Task: estimate the r2SCAN with HSE06 band edges result for a vacancy on the Cu sublattice in CuGaSeS (I2_12_12_1) (Δμ at the growth limit of lowest defect ΔHf).
Answer: defect formation energy at mid-gap -0.25 eV

Task: estimate the r²SCAN result for a (112)-oriented surface of UCoGa5 (P4/mmm) (outermost layer 2 Ga, subsurface UCoGa).
Answer: surface energy γ 1.42 J m-2

Q: What does r2SCAN+rVV10 give for the (10-1) surface of Zr2TiTe6 (C2/m) (ending in Te over Ti)?
A: The work function φ is 5.15 eV.

Q: What does r²SCAN give for a (10-11)-oriented surface of La6IrO12 (R-3) (outermost layer O, subsurface LaO)?
A: The local magnetic moment of the topmost Ir atoms is 1.16 μB.

Task: estimate the r2SCAN+rVV10 result for the (010) surface of C11H18CdO10 (P-1) (ending in 4 H (out of H4O) over H, CHO, O (out of H4O) and H).
Answer: mean in-plane tensile surface stress 0.2 N/m

Q: What does DD-RSH-CAM give for a vacancy on the P sublattice in ordered GaAs0.75P0.25 (P-43m) (remark: further charges may be stable)?
A: The transition level ε(1+/3+) measured from the VBM is 0.16 eV, the transition level ε(1+/3+) measured down from the CBM is 1.66 eV, the transition level ε(1−/1+) measured from the VBM is 0.83 eV, the transition level ε(1−/1+) measured down from the CBM is 0.98 eV, the transition level ε(3−/1−) measured from the VBM is 1.65 eV and the transition level ε(3−/1−) measured down from the CBM is 0.17 eV.

Q: What does r²SCAN give for a (20-1)-oriented surface of Sr2ZnRuO6 (C2/m) (outermost layer SrO2, subsurface O)?
A: The work function φ is 4.52 eV.

Task: estimate the r²SCAN result for the (10-11) surface of Ni (P63/mmc) (ending in Ni over Ni and Ni).
Answer: mean surface excess energy per unit area 2.31 J m-2 and average of the principal surface stresses (mean of both faces, tension positive) 1.9 N/m
Experimentally, Ni (Fm-3m) has a mean surface energy of 1.82 J/m².

Task: estimate the HSE06 result for diffusion of interstitial Mn in bixbyite In2O3 (charge state +2, unpaired electrons: 5) (remark: this method missed its lab check).
Answer: Em (3D) 0.78 eV

Task: estimate the HSE06 result for the (10-11) surface of Ba6SrZr(BO3)6 (R-3) (ending in BO over SrO2, from the bulk band edges).
Answer: electron affinity (EA) 1.10 eV

Task: estimate the r2SCAN+rVV10 with HSE06 band edges result for Zr on the Er site in CsErZnSe3 (Cmcm).
Answer: number of unpaired non-4f electrons (q = +1) 0.00, number of unpaired non-4f electrons (q = 0) 1 and number of unpaired non-4f electrons (q = -1) 2

Task: estimate the r2SCAN+rVV10 with HSE06 band edges result for vanadium on the Ca site in SrCa2BiN (P4/mmm) (remark: further charges may be stable).
Answer: transition level ε(1+/2+) measured from the VBM 0.34 eV, transition level ε(1+/2+) measured down from the CBM 0.49 eV, transition level ε(0/1+) measured from the VBM 0.58 eV and transition level ε(0/1+) measured down from the CBM 0.25 eV

Task: estimate the r²SCAN result for a (101)-oriented surface of YNi2P2 (I4/mmm) (outermost layer P, subsurface Ni).
Answer: surface energy γ 1.45 J m-2

Q: What does HSE06 on a learned potential's paths give for S vacancy migration in Zn3BeS4 (I-42m) (ion charge: -2, path: the easiest)?
A: The diffusion energy barrier is 1.68 eV.

Task: estimate the r2SCAN with HSE06 band edges result for the O self-interstitial in Ba2GeO4 (P2_1/c) (Δμ at the growth limit of lowest defect ΔHf).
Answer: defect formation energy at mid-gap 1.56 eV

Q: What does HSE06 give for Be on the Ga site paired with Be on the Ga site in wurtzite GaN (P6_3mc)?
A: The metastable transition level ε(1−/0) measured from the VBM is 0.55 eV and the metastable transition level ε(1−/0) measured down from the CBM is 2.64 eV.

Q: What does DD-RSH-CAM give for a Se-on-Zn antisite in Cd2ZnSe3 (Imm2)?
A: The transition level ε(1+/2+) measured from the VBM is 0.50 eV, the transition level ε(1+/2+) measured down from the CBM is 1.73 eV, the transition level ε(0/1+) measured from the VBM is 0.80 eV, the transition level ε(0/1+) measured down from the CBM is 1.43 eV, the transition level ε(1−/0) measured from the VBM is 2.01 eV and the transition level ε(1−/0) measured down from the CBM is 0.22 eV.

Task: estimate the r²SCAN result for the (101) surface of CaRh2Sn2 (P4/nmm) (ending in half a plane of Ca over RhSn).
Answer: outward relaxation of surface Ca atoms relative to the slab center -0.52 Å

Task: estimate the r2SCAN+rVV10 with HSE06 band edges result for interstitial Se in BaSb2Se4 (P21/c) (remark: further charges may be stable).
Answer: transition level ε(2−/0) measured from the VBM 1.08 eV and transition level ε(2−/0) measured down from the CBM 0.57 eV

Task: estimate the r2SCAN+rVV10 result for CeCu2Cl6 (R3).
Answer: heat of formation -1.56 eV/atom

Task: estimate the r²SCAN result for β-Li3TaO4.
Answer: heat of formation -2.71 eV/atom

Q: What does r²SCAN give for a vacancy on the Y sublattice paired with H at an interstitial site in cubic Y2O3 (remark: the host may rearrange around v_Y–H_i(+2); the host may rearrange around v_Y(+1))?
A: The complex binding energy for V_Y^1+ + H_i^1+ → (V_Y–H_i)^2+ (positive = bound) is 0.89 eV.

Task: estimate the r2SCAN+rVV10 with HSE06 band edges result for Li on Mg's site in Mg3CdTe4 (P-43m) (in the growth that favours it most).
Answer: defect formation energy at mid-gap 0.24 eV

Q: What does HSE06 on a learned potential's paths give for Ba migration by the interstitial mechanism in rock-salt BaO (Fm-3m) (charge: 2, path: the easiest)?
A: The diffusion energy barrier is 0.16 eV.

Task: estimate the r²SCAN result for a self-trapped electron in SrAl2O4 (P21) (remark: no self-trapped carrier was found).
Answer: EST 0.00 eV

Q: What does r2SCAN+rVV10 give for a (001)-oriented surface of ordered Rb0.5Li0.5Br (Cmcm) (outermost layer a half-occupied layer of RbLiBr, subsurface Br)?
A: The energy of occupied surface states above the valence band maximum is 0.18 eV, the E_CBM − ESS (lowest unoccupied surface state) is 0.11 eV and the mean in-plane tensile surface stress is 0.0 N/m.

Q: What does r2SCAN+rVV10 give for the (110) surface of Ag2RuO2F4 (C2/m) (ending in F over Ag)?
A: The mean in-plane tensile surface stress is -0.4 N/m.

Q: What does r2SCAN+rVV10 with HSE06 band edges give for a vacancy on the Zn sublattice in ordered Cd0.2Zn0.8Te0.8S0.2 (Imm2) (4d site at (0, 0.2, 0.05)) (remark: further charges may be stable)?
A: The number of unpaired spins in charge state +2 is 0.00, the number of unpaired spins in charge state 0 is 0.00, the number of unpaired spins in charge state -1 is 1 and the number of unpaired spins in charge state -2 is 0.00.

Q: What does r2SCAN+rVV10 give for a random solid solution of InP0.967N0.033 (P6_3mc)?
A: The ΔE_mix is 12.4 meV per atom, the ΔH_mix/[x(1 − x)] is 0.772 eV per shared site, the mass density is 4.81 g cm⁻³ and the (V − V_Vegard)/V_Vegard is -0.1 %.

Q: What does r2SCAN+U+rVV10 give for Li2WBr6 (R-3)?
A: The Js is 0.10 T.

Q: What does r²SCAN give for InP3 (R-3m)?
A: The calculated band gap is 0.00 eV.

Task: estimate the r2SCAN+U result for a random alloy of Ti1.5Al0.5O3 (P-1).
Answer: average magnitude of the local Ti spin moment (atomic spheres) 0.63 μB